Calculated properties

Sr3V2O8 (0001) (R-3m)/Al2O3 (0001) (R-3c) interface
functional: r2SCAN+rVV10 with HSE06 band edges
barrier height for holes going from Sr3V2O8 to Al2O3: 0.503 eV
barrier height for electrons going from Al2O3 to Sr3V2O8: -2.46 eV

BN (0001) (P63/mmc)/Li2O (111) (Fm-3m) interface
functional: r2SCAN+rVV10 with HSE06 band edges
barrier height for holes going from BN to Li2O: -1.47 eV
barrier height for electrons going from Li2O to BN: -2.62 eV